Simulation summary

Compound	Symmetry	Method	V/N [Å³ per atom]
SrPdZnAsSb	P4/nmm	MS-B86bl	22.4